DFT results

Crystal; Symmetry; Method; Formation energy per atom [eV/atom]; expt.
CeNi2Al3; P6/mmm; BEEF-vdW; -0.61; -
Sn4As3; R-3m, No. 166; LAK; 0.08; -
K2SiO3; P21/c, No. 14; vdW-DF2; -2.55; K2SiO3 (orthorhombic): formation enthalpy -1589.9 kJ/mol (298 K)
KSi2P3; C2/c, No. 15; vdW-DF2; -0.40; -